Crystal; Space group; System; Theory; Computed smallest direct gap [eV]
ordered Sn0.125Ge0.25Si0.625; No. 25; -; DFT-LDA; 0.291
Tl2ZnS2; Ibam; -; optB88-vdW; 1.165
C5H13Cl3N2Cd; No. 4; on the lattice of C5H13Cl3N2Zn; DD-r2SCANH; 7.896
C10H6Ga2F4N4; No. 12; -; r2SCAN+rVV10; 4.170
ScBr2I; No. 12; -2.4% biaxial strain in the (001) plane; RS-DDH; 4.313
Mg3Sn4GeO8; No. 6; -; r2SCAN+rVV10; 1.110
Ag2CdGeTe4; No. 121; -; hybrid DFT (HSE06); 0.531
C6Cl2N2S4; No. 14; -1.2% biaxial strain in the (001) plane; rVV10; 0.830